DFT results

amorphous mixed oxide of indium, gallium and zinc in the atomic proportions 2:1:3, O atom (bonded to 2 In, 1 Ga and 1 Zn at 1.88 to 2.37 Å), non-defective cell, melt-quench realization 3
functional: HSE06 on r2SCAN geometries
remark: such values missed their lab check; a learned potential made the glass
¹⁷O NMR quadrupolar coupling parameter C_Q: 1.48 MHz